{"formula": "MoRh3Al2", "sg": "P4/mmm", "case": "(110) face, film 4.0 angstroms in thickness", "xc": "vdW-DF-cx", "calculated band gap [eV]": 0.00}